Within r²SCAN+rVV10, the reaction O-HfBr3* + H2O + H2O → O-HfBr2(OH)* + HBr + H2O (co-reactant's ligand exchange; following O-H* + HfBr4 → O-HfBr3* + HBr; the grafted Hf is bonded to one O and one OH of the surface) on hydroxylated α-cristobalite SiO2(101) with 4.9 single silanols per nm² (1.63 nm² surface cell) (remark: the saddle covers only part of the step) is found to have a lower bound on the imaginary frequency of the transition state of 28 cm⁻¹.